TaNbO$_{5}$ in P2$_{1}$/m, -3% biaxial strain in the (001) plane
functional: DFT-PBEsol
remark: doubtful
hole conductivity effective mass (directional harmonic mean): 2.055 m_e

Mo$_{4}$S$_{3}$Se$_{4}$Te in Cm
functional: GFN1-xTB (tight binding)
hole conductivity effective mass (directional harmonic mean): 2.560 m_e

ordered Si$_{0.5}$Sn$_{0.5}$ in R3m, -3% biaxial strain in the (0001) plane
functional: DFT-PBE
hole conductivity effective mass (directional harmonic mean): 0.103 m_e
energy relative to the unstrained structure: 22.35 meV/atom
⟨σ$_{∥}$⟩ (tension positive): -4.440 GPa

Pb$_{3}$SnTi$_{2}$O$_{9}$ in Cm, -0.5% uniaxial strain along [010]
functional: BLYP
remark: doubtful: the cell may not be fully relaxed
hole conductivity effective mass (directional harmonic mean): 0.615 m_e